Simulation summary

Within MS0, Mg₂Ir₃Sb in P3̄m1 (remark: doubtful: the average over energy may be far from the value at the Fermi level itself, and can even change the other way) is found to have a D(E) averaged from about 0.2 eV below to about 0.2 eV above EF of 0.473 states/eV per atom.

Within PBEsol, Ta4Ru3RhGa2Al2 in Imm2 (remark: doubtful: it relaxed to a cell whose proportions differ from the given one's by over 8%) is found to have an incompressibility of 220 GPa.